SrTcO₃, thin film exposing the (110) face, ~10 Å thick, indexed on the ordered crystal's axes; TASK; ionisation energy: 3.54 eV
Tl₂CdGeS₄ (I4̄2m), (100) facet, d_slab = 7.7 Å; MGGAC; ionisation energy: 6.56 eV